compound, case, functional, remark, result
"H-covered Si(001)-(2×1) with rebonded SB step edges, apart from the reacting sites", "reaction GeH2(g) → GeH2* (addition to dangling bonds; the Ge atom bridges the two sites) at two neighbouring rebonded atoms at a step's foot (bare Si and bare Si), surface supercell of 4.73 nm²", r2SCAN+rVV10, this method missed its lab check on barriers; a spin crossing wasn't calculated; no saddle was found; the barrier from the intact adsorbed state is unknown, activation barrier from the start of the path 0.00 eV
dried amorphous SiO2 surface exposing strained Si sites (free OH density 1.4 nm⁻²), "reaction Si2H6 → SiH2(SiH3)* + H* (opening one of the surface's Si-O bonds), supercell area of 1.45 nm²", ωB97M-V//r2SCAN+rVV10, "r2SCAN+rVV10 missed its lab check on barriers; a lower, reacted state exists; one patch of a glass that a learned potential made; the slab has a lower form", "ETS − EIS, with the adsorbed state as initial state (IS) 0.42 eV"
"Si(001)-(2×1):H surface, apart from the reacting sites", "reaction Cl* + H* → HCl(g) (recombinative desorption) at neighbouring atoms of two dimers in one row (Si-Cl and C-H), surface supercell of 2.36 nm²", rev-vdW-DF2//r2SCAN+rVV10, r2SCAN+rVV10 missed its lab check on barriers; a higher saddle may lie on the way; a lower path may exist; other bonds change too; the saddle may be that of another motion; the surface rearranged as it relaxed, "forward activation energy 3.27 eV; reverse barrier from the adsorbed products 0.07 eV; energetic span of the reaction path, desorption included (largest rise from any state to a later one) 3.46 eV"
otherwise H-covered Si(110), "reaction PH3(g) → PH2* + H* (dissociative adsorption; PH2 goes to the Si atom and H to the Ge atom) at two bonded surface atoms (bare Si and bare Ge), 1.25 nm² cell", r2SCAN+rVV10, this method missed its lab check on barriers, "surface reaction barrier from the adsorbed reactant, E_act 0.72 eV; transition-state energy relative to the separated reactants -0.40 eV; reverse reaction barrier 1.61 eV"
hydroxylated α-Al2O3(0001) surface (15.3 bridging OH nm⁻²), "reaction O-SiMe3* + TiCl4 → O-TiCl3* + SiMe3Cl (inhibitor's displacement; following O-H* + SiMe3(NMe2) → O-SiMe3* + HNMe2; the grafted Si is bonded to one O of the surface), surface supercell of 1.37 nm²", rev-vdW-DF2//r2SCAN+rVV10, not checked against measurements; other bonds change too, "surface reaction barrier from the adsorbed reactant, E_act 1.04 eV; transition-state energy relative to the separated reactants 0.51 eV; reverse barrier from the adsorbed products 0.75 eV; energetic span of the reaction path, desorption included (largest rise from any state to a later one) 1.04 eV"
hydroxylated cubic bixbyite In2O3(111) with 3.4 bridging OH groups per nm², "reaction OH* + aniline → NHPh* + H2O (surface group's replacement), surface supercell of 1.78 nm²", RPBE//r2SCAN+rVV10, not checked against measurements; a higher saddle may lie on the way; the product isn't quite the equation's, "surface reaction barrier from the adsorbed reactant, E_act 0.02 eV; transition-state energy relative to the separated reactants 0.24 eV; reverse barrier from the adsorbed products 0.00 eV; energetic span of the reaction path, desorption included (largest rise from any state to a later one) 0.84 eV"
"clean Si(001)-2x1, one subsurface Sn just under the site", "reaction Si2H6(g) → Si2H5* + H* (dissociative adsorption) at the two atoms of one dimer (bare Si and bare Si), surface supercell of 2.36 nm²", rev-vdW-DF2//r2SCAN+rVV10, r2SCAN+rVV10 missed its lab check on barriers, "surface reaction barrier from the adsorbed reactant, E_act 0.27 eV; transition-state energy relative to the separated reactants -0.29 eV; reverse reaction barrier 1.92 eV; overall reaction barrier, maximum energy rise from any state to a subsequent state 0.27 eV"
"amorphous Si2N2O with surface coverages of 1.7 nm⁻² for NH2, 3.4 nm⁻² for OH and 3.4 nm⁻² for NH", "reaction Mo(CO)6 → Mo(CO)5* + CO, supercell area of 1.18 nm²", r2SCAN+rVV10, this method missed its lab check on barriers; its edge-sharing tetrahedra may be unusually reactive; one patch of a glass that a learned potential made; the slab has a lower form, "ETS − EIS, with the adsorbed state as initial state (IS) 1.20 eV; transition-state energy relative to the separated reactants 0.57 eV"